Computed values

| crystal | symmetry | system | theory | result |
|---|---|---|---|---|
| Cu₂Ni₃Ge₂ | No. 166 | - | PBEsol | density of electronic states g(E) within roughly 0.2 eV on either side of the Fermi level 0.461 states/eV per atom; G_H 47.81 GPa; VRH-averaged elastic modulus E 130.8 GPa; C11 292.0 GPa; C12 171.3 GPa; C13 85.69 GPa |
| FeRhPd | P4/nmm | - | BLYP | density of electronic states g(E) within roughly 0.2 eV on either side of the Fermi level 1.046 states/eV per atom; spin polarisation near the Fermi level -1.58 %; maximum spin magnetic moment on a single atom 2.856 μB |
| LaRuIrGa₂(100) | No. 119 | film 6.5 angstroms in thickness | PBEsol | density of electronic states g(E) within roughly 0.2 eV on either side of the Fermi level 0.709 states/eV per atom |
| Pd₂AuGa₂(100) | No. 127 | film 3.6 angstroms in thickness | PBEsol | density of electronic states g(E) within roughly 0.2 eV on either side of the Fermi level 0.541 states/eV per atom |